When the vacancy-H pair (V$_\text{N}$–H$_\text{i}$) in beta-Si$_{3}$N$_{4}$ (space group P6$_{3}$/m) (charge +1, spin 1/2, on the N site with 3 Si at a mean 1.73 Å, about Cs symmetry, nucleus: N with 3 Si at 1.71 to 1.74 Å, 3.8 Å from the atom with the most spin, mean of 2 alike) is calculated with r²SCAN on HSE06 geometries (remark: this charge is never the stable one; in a test radical the isotropic part was over 25% off the all-electron value), the a$_{iso}$(¹⁴N) is 8.51 MHz and the nitrogen-14 anisotropic hyperfine parameter (A∥ − a)/2 is 1.34 MHz.